DFT results

| Formula | Space group | System | Functional | Near-Fermi-level density of states (DOS, window half-width ≈ 0.4 eV) [states/eV per atom] |
|---|---|---|---|---|
| MoIr5Al4 | No. 123 | neutral Ir vacancy (V_Ir) (site 3 of 3), 40-atom cell | DFT (PBEsol) | 0.284 |
| CaZn11 | I41/amd | Hg substituting for Zn (site 3 of 3), 1 in 22 | HISS | 0.166 |